First-principles data

At the PBE0 level, a substitutional N impurity at the O site (site 5 of 6) in SnSiO₄ [P2] (8.33% N-doped) shows a theoretical E_LUMO − E_HOMO of 3.194 eV, a total spin magnetic moment of the cell of 1 Bohr magnetons and a highest spin magnetic moment among all atomic sites of 0.595 Bohr magnetons.